Relaxed structures from a DFT study of an O vacancy near the interface of SiO2 on relaxed Si0.25Ge0.75(001)

They can include metastable forms and reference structures, such as a clean host or a free molecule. Learned potentials proposed many of the starting structures, and made any amorphous part.

A periodic cell (Ge70H4O71Si66), relaxed in HSE06:
211
Lattice="11.2212 0 0 0 11.2212 0 0.0683 0.5976 30.4881" pbc="T T T"
O 10.592 5.562 0.065
O 11.112 0.335 0.267
Ge 1.679 7.431 0.43
O 5.4 9.323 0.436
O 3.621 11.159 0.362
Ge 6.71 1.202 0.464
Si 0.976 1.56 0.501
Si 4.833 4.856 0.735
Si 6.718 6.407 0.715
Si 10.093 10.384 0.77
Si 9.66 4.518 0.89
Si 2.749 0.486 1.661
Si 5.914 8.399 1.689
Ge 5.714 2.962 1.912
Ge 2.929 5.857 1.85
Ge 0.127 8.677 1.911
Ge 8.37 0.208 1.99
Ge 11.137 3.046 1.992
Ge 8.347 5.792 2.314
Ge 1.602 10.111 3.22
Ge 4.165 1.642 3.256
Ge 1.484 4.429 3.284
Ge 4.322 7.31 3.252
Ge 7.071 9.851 3.291
Ge 9.769 1.629 3.433
Ge 9.893 7.321 3.394
Ge 7.045 4.225 3.567
Ge 5.585 0.115 4.628
Ge 0.058 0.167 4.695
Si 2.847 3.036 4.716
Ge 0.049 5.807 4.732
Si 2.932 8.694 4.677
Ge 5.586 5.779 4.757
Si 8.498 8.648 4.799
Si 8.49 2.965 4.93
Ge 7.02 1.516 6.123
Ge 1.453 1.623 6.094
Si 4.192 4.391 6.136
Ge 7.081 7.197 6.113
Ge 1.496 7.266 6.062
Si 4.244 10.009 6.119
Si 9.877 10.016 6.134
Si 9.884 4.408 6.169
Ge 2.859 0.186 7.513
Ge 8.471 0.151 7.54
Ge 0.047 3.008 7.538
Ge 5.612 2.985 7.507
Ge 2.834 5.808 7.519
Ge 8.475 5.787 7.546
Ge 0.044 8.619 7.519
Ge 5.644 8.621 7.505
Ge 4.233 7.223 8.946
Ge 4.222 1.606 8.978
Ge 9.849 1.601 8.96
Ge 1.454 4.39 8.972
Ge 7.062 4.355 8.954
Ge 9.846 7.221 8.974
Ge 1.466 9.996 8.969
Ge 7.064 9.977 8.969
Ge 5.616 5.773 10.348
Si 2.856 3.02 10.371
Si 8.476 2.99 10.358
Ge 11.224 5.76 10.379
Si 2.862 8.606 10.367
Si 8.442 8.607 10.367
Ge 0.028 11.394 10.385
Ge 5.644 11.396 10.379
Si 4.218 4.388 11.746
Ge 1.457 7.176 11.74
Ge 7.033 7.199 11.748
Si 4.241 9.979 11.736
Si 9.812 9.978 11.717
Ge 1.468 1.629 11.772
Ge 7.089 1.617 11.767
Si 9.824 4.347 11.755
Ge 5.658 3.069 13.14
Ge 8.423 5.736 13.126
Ge 11.178 8.557 13.074
Ge 2.904 11.398 13.135
Ge 11.241 3.023 13.198
Ge 2.829 5.732 13.19
Ge 5.584 8.585 13.175
Ge 8.487 11.378 13.164
Ge 1.389 9.966 14.413
Ge 9.826 7.103 14.545
Ge 4.335 1.623 14.559
Ge 9.841 1.611 14.621
Ge 4.137 7.2 14.636
Ge 7.085 9.935 14.564
Ge 1.442 4.36 14.714
Ge 7.001 4.468 14.669
Si 8.493 8.534 15.928
Si 2.648 8.602 15.924
Ge 0.079 11.353 15.944
Si 2.878 2.884 16.027
Si 8.425 3.023 15.98
Ge 5.75 11.385 15.979
Ge 11.227 5.827 16.13
Ge 5.569 5.921 16.137
Ge 3.766 10.385 17.018
Si 2.038 0.876 17.11
Si 10.296 9.518 17.101
Si 7.205 1.561 17.338
Si 0.814 7.838 17.272
Si 4.264 4.293 17.373
Si 7.06 7.381 17.444
Ge 9.904 4.201 17.487
H 10.928 3.152 17.95
O 8.391 0.901 18.293
O 7.774 6.273 18.384
Si 5.532 2.665 18.54
O 3.324 5.078 18.508
O 6.475 8.507 18.5
H 3.979 10.031 18.488
O 9.849 9.935 18.633
O 1.851 0.834 18.768
O 0.986 7.697 18.924
O 4.362 1.588 18.959
Si 8.877 5.476 19.248
Si 8.971 11.069 19.375
O 0.915 5.205 19.634
Si 2.932 1.582 19.714
Si 2.41 4.629 19.767
O 9.948 6.554 19.831
O 2.32 3.049 19.869
O 6.157 3.194 19.935
Si 0.329 6.671 19.994
Si 6.629 9.134 19.988
O 7.665 10.369 20.037
O 9.941 0.585 20.464
O 8.115 4.804 20.52
O 5.172 9.63 20.526
Si 6.675 4.251 21.019
O 5.568 5.42 21.139
O 7.151 8.02 21.059
O 3.178 0.973 21.172
O 2.981 5.143 21.172
O 0.695 7.082 21.509
O 3.971 7.495 21.491
Si 4.206 5.935 21.824
Si 4.427 9.002 21.832
Si 10.544 11.44 21.932
O 10.09 9.908 22.149
O 0.933 11.47 22.179
O 3.144 9.862 22.284
O 6.816 3.463 22.408
Si 2.54 11.371 22.394
Si 6.952 8.027 22.669
O 9.851 1.19 23.014
O 5.586 8.866 22.983
Si 0.517 6.833 23.093
O 6.87 6.515 23.223
O 11.024 5.424 23.417
O 4.148 5.652 23.419
O 8.184 8.689 23.427
Si 9.717 9.121 23.496
O 10.766 7.943 23.713
O 3.034 0.735 23.819
Si 6.538 3.044 23.937
O 1.918 6.904 23.878
O 5.126 2.295 24.13
O 7.651 1.947 24.348
Si 9.263 1.917 24.326
O 9.745 3.432 24.288
Si 3.171 6.199 24.599
Si 10.114 4.933 24.657
Si 7.193 5.923 24.7
O 6.609 4.413 24.817
O 9.811 10.067 24.76
Si 4.022 1.416 24.913
O 8.795 5.847 24.863
O 3.949 7.316 25.465
O 2.718 4.989 25.566
O 9.772 1.218 25.695
O 3.139 2.421 25.817
O 6.549 6.968 25.767
O 4.713 11.56 25.924
O 10.947 4.96 26.033
Si 10.263 10.934 25.999
O 0.653 10.888 26.163
Si 5.197 7.567 26.461
Si 3.182 3.829 26.593
O 5.22 9.141 26.849
O 4.665 4.166 27.129
Si 4.516 10.567 27.201
O 9.599 10.289 27.326
O 2.919 10.394 27.417
Si 10.749 4.999 27.626
Si 1.451 11.014 27.568
O 5.012 6.705 27.819
O 2.288 3.74 27.933
O 1.407 1.335 28.001
O 9.25 5.521 27.963
Si 5.253 5.16 28.249
O 0.592 6.073 28.229
O 11.001 3.527 28.283
O 6.812 4.756 28.36
O 5.095 11.167 28.608
Si 1.195 2.79 28.67
Si 10.29 9.717 28.668
O 0.635 10.16 28.672
O 10.325 8.118 28.814
Si 8.087 5.427 29.076
Si 0.184 7.07 29.447
H 7.466 2.346 29.706
O 4.535 4.976 29.683
O 7.561 6.841 29.72
O 9.484 10.351 29.908
Si 5.15 11.357 30.24
O 8.664 4.489 30.28
H 2.76 9.037 30.377

A periodic cell (Ge70H4O71Si66, charge -1, net moment 1 μB), relaxed in HSE06:
211
Lattice="11.2212 0 0 0 11.2212 0 0.0683 0.5976 30.4881" pbc="T T T"
O 10.581 5.553 0.208
O 11.147 0.314 0.294
Si 1.073 1.57 0.383
O 5.461 9.262 0.444
Ge 6.676 1.172 0.532
Ge 1.676 7.421 0.531
O 3.622 11.032 0.546
Si 4.795 4.837 0.797
Si 6.692 6.365 0.814
Si 10.123 10.41 0.816
Si 9.67 4.427 0.954
Si 2.668 0.475 1.754
Si 5.903 8.373 1.752
Ge 2.901 5.824 1.935
Ge 8.373 0.2 2.042
Ge 5.658 2.924 1.969
Ge 11.178 2.916 2.01
Ge 0.113 8.68 1.988
Ge 8.341 5.713 2.37
Ge 4.124 1.59 3.324
Ge 1.432 4.378 3.327
Ge 4.293 7.296 3.313
Ge 7.065 9.839 3.336
Ge 1.603 10.086 3.308
Ge 9.871 7.285 3.429
Ge 9.751 1.629 3.497
Ge 7.002 4.185 3.623
Ge 0.032 0.142 4.741
Ge 5.581 0.101 4.68
Si 2.827 3.017 4.763
Ge 0.034 5.785 4.774
Ge 5.563 5.76 4.804
Si 8.485 8.621 4.837
Si 2.904 8.655 4.754
Si 8.454 2.937 4.992
Ge 1.432 1.601 6.133
Ge 1.477 7.23 6.123
Ge 7.002 1.49 6.188
Si 4.169 4.371 6.182
Si 9.862 4.391 6.205
Ge 7.065 7.178 6.151
Si 4.236 9.987 6.161
Si 9.863 9.993 6.177
Ge 2.848 0.17 7.546
Ge 5.592 2.969 7.55
Ge 5.635 8.605 7.544
Ge 0.032 2.992 7.571
Ge 2.82 5.781 7.57
Ge 8.463 5.772 7.583
Ge 0.031 8.601 7.561
Ge 8.465 11.349 7.586
Ge 4.204 1.591 9.014
Ge 9.842 1.586 8.995
Ge 7.051 4.34 8.986
Ge 1.439 4.367 9.012
Ge 4.224 7.206 8.98
Ge 9.832 7.208 9.01
Ge 1.458 9.981 9.001
Ge 7.055 9.959 9.006
Si 2.845 3.005 10.408
Si 8.472 2.98 10.386
Ge 11.215 5.748 10.407
Ge 5.612 5.761 10.378
Si 2.86 8.596 10.396
Si 8.435 8.596 10.402
Ge 0.028 11.385 10.415
Ge 5.638 11.386 10.405
Si 9.81 9.971 11.741
Ge 1.465 1.618 11.805
Ge 7.084 1.607 11.789
Si 9.82 4.338 11.782
Si 4.214 4.378 11.77
Ge 1.453 7.165 11.758
Ge 7.029 7.188 11.775
Si 4.24 9.971 11.76
Ge 8.424 5.732 13.15
Ge 11.183 8.554 13.088
Ge 11.241 3.019 13.22
Ge 5.658 3.063 13.159
Ge 2.828 5.726 13.205
Ge 5.587 8.581 13.194
Ge 2.91 11.392 13.157
Ge 8.486 11.374 13.182
Ge 1.393 9.964 14.423
Ge 4.344 1.615 14.581
Ge 9.841 1.609 14.635
Ge 9.836 7.104 14.556
Ge 4.136 7.198 14.642
Ge 7.091 9.929 14.581
Ge 1.449 4.354 14.728
Ge 7 4.465 14.684
Si 8.516 8.542 15.939
Si 2.658 8.604 15.928
Ge 0.089 11.36 15.949
Si 2.887 2.882 16.041
Si 8.428 3.023 15.989
Ge 5.764 11.377 16
Ge 11.241 5.832 16.134
Ge 5.57 5.927 16.141
Ge 3.771 10.385 17.028
Si 2.047 0.875 17.121
Si 10.317 9.534 17.117
Si 0.828 7.848 17.266
Si 7.22 1.561 17.35
Si 4.269 4.301 17.376
Si 7.068 7.394 17.424
Ge 9.91 4.213 17.48
H 10.927 3.169 17.97
O 8.411 0.931 18.325
O 7.756 6.286 18.384
Si 5.545 2.673 18.537
O 3.306 5.079 18.499
O 6.497 8.551 18.458
H 3.968 10.032 18.5
O 9.909 9.984 18.654
O 1.861 0.826 18.782
O 1.014 7.71 18.917
O 4.363 1.614 18.968
Si 8.886 5.5 19.222
Si 9.014 11.104 19.398
O 0.901 5.22 19.644
Si 2.933 1.596 19.719
Si 2.392 4.633 19.757
O 9.948 6.597 19.789
O 2.291 3.054 19.865
O 6.208 3.177 19.925
Si 6.659 9.165 19.948
Si 0.327 6.698 19.975
O 7.722 10.37 20.047
O 9.957 0.629 20.509
O 8.149 4.822 20.504
O 5.218 9.712 20.478
Si 6.709 4.262 20.986
O 7.131 8.01 20.997
O 5.584 5.421 21.053
O 3.194 1.007 21.183
O 2.99 5.144 21.154
O 3.987 7.527 21.232
O 0.671 7.127 21.488
Si 4.227 5.998 21.693
Si 4.421 9.007 21.708
Si 10.571 11.487 21.977
O 3.123 9.834 22.169
O 10.075 9.974 22.206
O 0.962 11.474 22.188
O 6.869 3.494 22.384
Si 2.568 11.351 22.373
Si 6.919 8.005 22.605
O 5.525 8.805 22.902
O 9.947 1.26 23.081
Si 0.489 6.874 23.069
O 6.872 6.496 23.158
O 4.21 5.884 23.3
O 11.003 5.455 23.38
O 8.13 8.703 23.356
Si 9.656 9.134 23.503
O 10.711 7.957 23.697
O 3.12 0.624 23.81
O 1.902 6.986 23.825
Si 6.582 3.043 23.9
O 5.262 2.132 24.018
Si 9.379 1.957 24.424
O 7.778 2.081 24.376
O 9.983 3.427 24.519
Si 3.209 6.327 24.493
Si 7.126 5.907 24.65
Si 10.14 5.007 24.674
O 6.477 4.419 24.77
O 8.719 5.759 24.791
O 9.666 10.013 24.816
Si 4.13 1.345 24.861
O 2.86 5.017 25.34
O 3.924 7.416 25.441
O 3.288 2.457 25.648
O 6.504 6.975 25.705
O 9.765 1.141 25.767
O 10.938 5.355 26.024
O 4.763 11.553 25.964
Si 10.209 10.835 26.051
O 0.603 10.735 26.151
Si 3.234 3.873 26.408
Si 5.18 7.592 26.452
O 5.232 9.153 26.884
O 4.606 4.183 27.177
Si 0.827 2.71 27.31
Si 4.512 10.571 27.251
O 9.575 10.208 27.393
O 2.905 10.403 27.384
O 2.07 3.748 27.497
Si 10.669 5.14 27.606
Si 1.41 10.947 27.552
O 4.988 6.709 27.787
O 1.273 1.283 27.956
O 10.796 3.549 27.96
O 9.177 5.645 27.981
Si 5.217 5.18 28.285
O 6.777 4.772 28.394
O 0.556 6.044 28.36
O 0.641 10.096 28.684
O 5.03 11.153 28.682
Si 10.287 9.678 28.75
O 10.311 8.088 28.942
Si 8.051 5.449 29.124
Si 0.175 7.042 29.586
O 4.502 5.035 29.717
H 7.413 2.335 29.77
O 7.5 6.835 29.796
O 9.493 10.353 29.968
O 8.683 4.485 30.273
Si 5.114 11.314 30.332
H 2.755 9.01 30.446

A periodic cell (Ge70H4O71Si66, charge -2), relaxed in HSE06:
211
Lattice="11.2212 0 0 0 11.2212 0 0.0683 0.5976 30.4881" pbc="T T T"
O 10.617 5.533 0.218
O 11.155 0.325 0.302
Si 1.089 1.565 0.337
O 5.478 9.265 0.442
Ge 6.684 1.171 0.524
Ge 1.681 7.42 0.516
O 3.642 11.028 0.558
Si 4.809 4.845 0.803
Si 6.71 6.367 0.815
Si 10.132 10.418 0.812
Si 9.683 4.419 0.944
Si 2.674 0.483 1.743
Si 5.917 8.376 1.749
Ge 2.908 5.832 1.931
Ge 8.383 0.207 2.041
Ge 5.669 2.924 1.966
Ge 11.201 2.905 1.992
Ge 0.131 8.687 1.98
Ge 8.363 5.713 2.368
Ge 4.131 1.591 3.32
Ge 1.44 4.379 3.316
Ge 4.301 7.301 3.311
Ge 7.077 9.844 3.333
Ge 1.62 10.09 3.304
Ge 9.886 7.293 3.424
Ge 9.764 1.638 3.493
Ge 7.016 4.188 3.618
Ge 0.042 0.143 4.733
Ge 5.593 0.105 4.675
Si 2.835 3.021 4.756
Ge 0.047 5.788 4.767
Ge 5.573 5.761 4.797
Si 8.497 8.624 4.833
Si 2.912 8.655 4.755
Si 8.464 2.938 4.991
Ge 1.441 1.602 6.126
Ge 1.489 7.229 6.124
Ge 7.075 7.179 6.146
Ge 7.013 1.491 6.187
Si 4.178 4.372 6.177
Si 9.873 4.395 6.199
Si 4.247 9.989 6.157
Si 9.874 9.997 6.175
Ge 2.857 0.172 7.541
Ge 5.599 2.969 7.547
Ge 5.643 8.606 7.541
Ge 0.041 2.994 7.566
Ge 2.83 5.777 7.569
Ge 8.472 5.774 7.578
Ge 0.039 8.601 7.558
Ge 8.476 11.351 7.585
Ge 4.211 1.593 9.013
Ge 9.852 1.588 8.994
Ge 7.059 4.341 8.982
Ge 1.449 4.364 9.011
Ge 4.232 7.207 8.977
Ge 9.84 7.209 9.008
Ge 1.467 9.982 8.997
Ge 7.064 9.96 9.004
Si 2.852 3.002 10.41
Si 8.479 2.982 10.383
Ge 11.223 5.748 10.403
Ge 5.62 5.762 10.375
Si 2.867 8.596 10.393
Si 8.443 8.596 10.401
Ge 0.038 11.386 10.414
Ge 5.645 11.386 10.402
Si 9.818 9.972 11.738
Ge 1.472 1.617 11.809
Ge 7.092 1.608 11.785
Si 9.827 4.339 11.78
Si 4.221 4.378 11.768
Ge 1.459 7.166 11.756
Ge 7.036 7.188 11.774
Si 4.247 9.97 11.758
Ge 8.432 5.733 13.149
Ge 11.188 8.553 13.088
Ge 11.245 3.018 13.219
Ge 5.664 3.062 13.157
Ge 2.833 5.725 13.203
Ge 5.593 8.58 13.193
Ge 2.917 11.389 13.158
Ge 8.494 11.374 13.179
Ge 1.398 9.962 14.424
Ge 4.351 1.613 14.579
Ge 9.847 1.607 14.636
Ge 9.842 7.105 14.559
Ge 4.14 7.197 14.64
Ge 7.098 9.93 14.578
Ge 1.451 4.355 14.727
Ge 7.007 4.463 14.68
Si 8.52 8.546 15.94
Si 2.66 8.601 15.929
Si 2.889 2.878 16.034
Si 8.431 3.02 15.988
Ge 0.095 11.358 15.952
Ge 5.772 11.376 15.999
Ge 11.243 5.831 16.138
Ge 5.576 5.925 16.134
Ge 3.779 10.38 17.025
Si 2.056 0.871 17.121
Si 10.319 9.536 17.126
Si 0.831 7.847 17.274
Si 7.226 1.559 17.353
Si 4.274 4.295 17.361
Si 7.067 7.398 17.421
Ge 9.91 4.207 17.481
H 10.927 3.159 17.961
O 8.419 0.933 18.326
O 7.765 6.283 18.364
Si 5.545 2.672 18.528
O 3.315 5.083 18.479
O 6.494 8.546 18.459
H 3.977 10.025 18.495
O 9.911 9.99 18.659
O 1.874 0.818 18.779
O 1.021 7.707 18.921
O 4.373 1.607 18.968
Si 8.885 5.501 19.218
Si 9.014 11.107 19.41
O 0.903 5.207 19.596
Si 2.941 1.592 19.721
Si 2.398 4.633 19.736
O 2.304 3.053 19.834
O 9.955 6.596 19.766
O 6.21 3.21 19.896
Si 0.334 6.678 19.968
Si 6.65 9.164 19.952
O 7.712 10.373 20.035
O 9.944 0.63 20.524
O 8.14 4.842 20.499
O 5.208 9.713 20.469
Si 6.695 4.285 20.979
O 5.569 5.441 21.038
O 7.125 8.017 21.003
O 2.984 5.149 21.131
O 3.192 1.017 21.188
O 3.968 7.535 21.215
O 0.682 7.058 21.484
Si 4.211 6.011 21.691
Si 4.404 9.012 21.703
Si 10.562 11.492 22.001
O 3.108 9.844 22.152
O 10.067 9.978 22.22
O 0.957 11.478 22.168
O 6.846 3.503 22.359
Si 2.558 11.361 22.382
Si 6.905 8.015 22.616
O 5.504 8.809 22.894
O 9.955 1.266 23.102
Si 0.467 6.811 23.069
O 6.859 6.505 23.156
O 4.188 5.899 23.291
O 10.987 5.396 23.389
O 8.101 8.744 23.36
Si 9.648 9.115 23.507
O 10.655 7.892 23.624
O 3.108 0.62 23.815
O 1.873 6.963 23.828
Si 6.559 3.026 23.873
O 5.233 2.122 23.956
O 7.722 2.016 24.307
Si 9.326 1.934 24.442
O 9.822 3.44 24.533
Si 3.185 6.311 24.504
Si 7.115 5.904 24.649
O 6.487 4.404 24.747
Si 10.108 4.994 24.701
O 8.708 5.805 24.792
O 9.734 9.928 24.848
Si 4.13 1.349 24.857
O 2.862 5.001 25.339
O 3.895 7.415 25.441
O 3.36 2.47 25.665
O 6.466 6.962 25.699
O 9.595 1.06 25.764
O 4.77 11.535 25.941
O 10.912 5.373 26.029
Si 10.192 10.82 26.077
O 0.579 10.766 26.199
Si 3.188 3.864 26.447
Si 5.15 7.592 26.453
O 5.203 9.152 26.882
Si 0.756 2.657 27.038
O 4.586 4.207 27.187
Si 4.485 10.577 27.239
O 9.554 10.173 27.412
O 2.886 10.431 27.396
O 2.032 3.72 27.508
Si 10.695 5.099 27.62
Si 1.394 11.024 27.597
O 4.979 6.727 27.803
O 1.267 1.328 28.035
O 10.812 3.545 27.979
O 9.203 5.661 28.005
Si 5.209 5.191 28.283
O 0.566 6.072 28.343
O 6.775 4.794 28.395
O 0.639 10.096 28.705
O 5.034 11.149 28.675
Si 10.291 9.679 28.764
O 10.297 8.094 29.004
Si 8.062 5.457 29.116
Si 0.176 7.034 29.576
O 4.515 5.049 29.732
H 7.433 2.345 29.776
O 7.509 6.843 29.803
O 9.489 10.367 29.979
O 8.668 4.496 30.29
Si 5.121 11.31 30.316
H 2.772 9.013 30.46
